Simulation summary

| Formula | System | Theory | Remark | Result |
|---|---|---|---|---|
| the reaction HCOOH* → CHOH* + O* on Mo(321) precovered with 3.0 (CH3)3CN per nm² | 1.67 nm² cell | RPBE//rev-vdW-DF2 | the layer rearranges into a lower form than its reference; the layer has a lower arrangement that the search missed; counts from the reactant's rearranged layer; the search may have missed a lower arrangement of the layer | forward activation barrier from the adsorbed reactant 0.75 eV; reverse activation barrier from the separately adsorbed products 1.95 eV |
| aqueous cleavage of the Sn-O bond of Sn(OH)3-OGa(OH)2(H2O) (a cluster model of an oxide of In, Ga, Zn or Sn, such as IGZO or ITO) by acid hydrolysis with H3O⁺ | reactants plus 3 explicit H2O, etchant conc. 1 M, hydrolysis route | r²SCAN-D4/SMD//B3LYP-D4 | this method missed its lab check; the change with temperature is unreliable; the metal has fewer neighbors than in many solids, so may react far more easily than its film; the metal may hold too few waters; ωB97M-V's barriers on metals are below measured ones; forms with a further bridge, which can be much lower, were left out | log10 of the pseudo-first-order Eyring rate constant per bond in s⁻¹ at 80 °C and 1 mol/L etchant 5.6; log10 of the pseudo-first-order Eyring rate constant per bond in s⁻¹ at 160 °C and 1 mol/L etchant 6.8 |
| In-Ga-Zn oxide (amorphous, 4:1:1 metal atomic ratio) | In atom (neighbours O at 2.04, 2.04, 2.07, 2.33 and 2.48 Å; nearest metal In at 3.25 Å; 2.59 Å from the defect) at an O vacancy (charge +2; the missing O was bonded to 4 In; nearest metals In at 2.0 Å, In at 2.6 Å, In at 2.6 Å, In at 2.7 Å and In at 3.6 Å) | LAK on r²SCAN geometries | such values missed their lab check, which had only other elements; a learned potential made the glass; includes a lasting rearrangement of the glass | indium-115 quadrupolar coupling C_Q 317 MHz; EFG asymmetry parameter η 0.61 |
| gaseous ZnMe(NMe2) | name: (dimethylamido)(methyl)zinc | G0W0@ωB97X-D3(BJ)//ωB97X-D3(BJ) | - | vertical ionization energy from occupied level 1 (counted from the HOMO, degenerate levels as one) 7.8 eV |
| amorphous Ga2O3 | Ga atom (bonded to 4 O; 3.70 Å from the defect) at an O vacancy holding one H (charge +1; as H on metal; the missing O was bonded to 3 Ga; nearest metals Ga at 1.9 Å, Ga at 2.0 Å, Ga at 2.4 Å, Ga at 2.8 Å and Ga at 3.6 Å) | LAK on r²SCAN geometries | such values missed their lab check; a learned potential made the glass | gallium-71 quadrupolar coupling C_Q -16.2 MHz |
| a free-standing (001) film of 6 cation layers cut from monoclinic (P21/c) HfO2 | 2×1 cell, bare, doped with 1 Ta for Hf and 1 N for O per 53 Å² cell, dopants in the second cation layer | one-shot HSE06 on r²SCAN+rVV10 orbitals and geometries | the same calculation in r2SCAN+rVV10 missed its lab check | ΔE_seg from the slab center, negative if favorable -0.130 eV per Ta |
| gas-phase addition of CH₃OH to Nb((CH₃)₃CN)(N(CH₃)₂)3 to give Nb((CH₃)₃CNH)(N(CH₃)₂)3(CH₃O) (with CH₃OH as the second reactant) | - | transition-state theory with Eckart tunneling on r²SCAN-D4//ωB97X-D3(BJ) | not checked against measurements; may be far slower at low pressure | log10 of the bimolecular rate constant in cm³/(molecule·s) at 100 °C (high-pressure limit) -15.4; log10 of the bimolecular rate constant in cm³/(molecule·s) at 200 °C (high-pressure limit) -15.2; log10 of the bimolecular rate constant in cm³/(molecule·s) at 300 °C (high-pressure limit) -15.1; log10 of the bimolecular rate constant in cm³/(molecule·s) at 400 °C (high-pressure limit) -14.9 |
| reaction Co(acac)2(g) + BH3(g) → Co(s) + BH2OC(CH3)(CHC(CH3)(O))(g) + 2 C2H4(g) + CO2(g) | acac: acetylacetonate | optB88-vdW//rev-vdW-DF2 | this method missed its lab check, putting depositions too far uphill | ΔE_el for the reaction -0.98 eV; Gibbs free energy change at 200 °C for gaseous reactants and products each at 1 bar -2.53 eV; Gibbs free energy change at 300 °C for gaseous reactants and products each at 1 bar -2.84 eV; Gibbs free energy change at 400 °C for gaseous reactants and products each at 1 bar -3.14 eV |
| ZB Al₀.₆₇Sc₀.₃₃N containing 4.17% calcium and 4.17% titanium (cation basis) | zero pressure, one Al₂₈Sc₁₆Ti₂Ca₂N₄₈ SQS | DFT (PBEsol) | not checked against measurements | ΔE relative to wurtzite 116.5 meV per formula unit |
| surface reaction Si₂H₆(ads) + Cl(ads) → SiH₃SiH₂(ads) + HCl(ads) on Ir(111) bearing 7.8 preadsorbed Cl per nm² | in-plane cell area 1.03 nm² | optB88-vdW//rev-vdW-DF2 | the same calculation in rev-vdW-DF2 missed its lab check on clean surfaces' barriers; a bond is so stretched that an adsorbate may be little more than its pieces; the layer rearranges into a higher form than its reference, and a lower one may exist; the search may have missed a lower arrangement of the layer; no saddle was found on the path | height of the proposed path's energy maximum above the individually adsorbed products 1.24 eV |
| sublimation 1/2 Zr2(hmds)2(NMe2)4Cl2(s) → ZrC10ClH30N3Si2(g) | molecular crystal, space group C2/c, Z = 2 in the primitive cell | r²SCAN-D4//rev-vdW-DF2 | the same calculation in rev-vdW-DF2 missed its lab check on differences between like compounds | vibrationless sublimation energy Δ_subE at 0 K 109.8 kJ mol⁻¹; enthalpy of sublimation at 298 K, estimated as the static sublimation energy minus 2RT 104.8 kJ mol⁻¹ |
| individual V atom on the (111) surface of Cu | - | transition-state theory on RPBE with r²SCAN+rVV10's prefactor | the same calculation in r2SCAN+rVV10 missed its lab check on barriers; only a scale, as the barrier is under 3 kT | single-path hopping rate in the most favorable direction at 25 °C 6.5e+11 s⁻¹; single-path hopping rate in the most favorable direction at 100 °C 8e+11 s⁻¹; single-path hopping rate in the most favorable direction at 250 °C 1e+12 s⁻¹; single-path hopping rate in the most favorable direction at 400 °C 1.1e+12 s⁻¹ |
| surface dissociation step RuO(OH)* + * → RuO₂* + H* on Al/Ru-terminated RuAl(110) | - | rev-vdW-DF2 | this method missed its lab check | forward activation barrier from the adsorbed reactant 0.90 eV |
| TaN(001)/amorphous HfO₂/TaN(001) with an excess of 4.8 O atoms nm⁻² | N atom (bonded to 1 Ta at 1.90 Å and 2 Hf at 2.19 Å; 0.1 Å from the defect's centre; 1.9 Å into the amorphous HfO2 from the electrode's outer plane) at an O vacancy (2.0 Å into the amorphous HfO2 from the electrode's outer plane) in a stack | r2SCAN meta-GGA | one small model of the interface; the stack has a lower, rebuilt form; includes a wider rearrangement of the stack; atoms move off their sites | Bader atomic charge Q_B(N) in the electronic ground state -1.64 e; change in the atom's electron count on creating its core hole, for bands within about 1 eV of the Fermi level 0.00 |
| In-Ga-Zn oxide (amorphous, 1:2:1 metal atomic ratio) | Ga atom (with a share of the trapped electrons; neighbours O at 1.84, 1.89 and 1.91 Å; nearest metal In at 2.85 Å; 1.7 Å from the defect) at an O vacancy (charge 0; the missing O was bonded to 1 In, 1 Ga and 1 Zn; nearest metals Ga at 1.7 Å, In at 1.8 Å, Zn at 1.9 Å, Ga at 3.7 Å and In at 4.0 Å) | r2SCAN meta-GGA | such values missed their lab check; a learned potential made the glass | gallium-71 quadrupolar coupling C_Q -15.3 MHz; EFG asymmetry parameter η 0.29 |
| Ni_6 cluster on the hydroxylated (-111) surface of monoclinic HfO₂ with 2.3 nm⁻² terminal OH and 2.3 nm⁻² bridging OH | lowest-lying isomer found, unreacted with the support | DFT (PBEsol) | the same calculation in r2SCAN+rVV10 missed its lab check | per-atom dissociation energy of the supported cluster into isolated adatoms 0.35 eV; energy required to detach a single atom from the cluster onto the bare surface as an isolated adatom 0.64 eV; energy per atom relative to the bulk metal 1.69 eV; per-atom atomization energy of the supported cluster, to free atoms and the bare surface 3.77 eV; dissociation energy into adsorbed 4-atom and 2-atom clusters 1.80 eV |